transition-state theory on rev-vdW-DF2//r2SCAN+rVV10 predicts that the etch step (*Si)(*SiH)2SiH + HF(g) → (*Si)(*SiH)SiHF + *SiH2 (HF breaking the Si-Si chain bond) on (110)-oriented silicon in which every top surface atom carries one H atom (1.25 nm² supercell) (remark: r2SCAN+rVV10 missed its lab check on barriers) has a log₁₀[r(1 Torr, 25 °C)/s⁻¹] for reaction from the gas phase (r per free site) of -23.1, a log₁₀[r(1 Torr, 250 °C)/s⁻¹] for reaction from the gas phase (r per free site) of -11.7, a log₁₀[r(1 Torr, 600 °C)/s⁻¹] for reaction from the gas phase (r per free site) of -5.5 and a log10 of the rate constant in s⁻¹ for reaction from the adsorbed state at 25 °C of -16.3.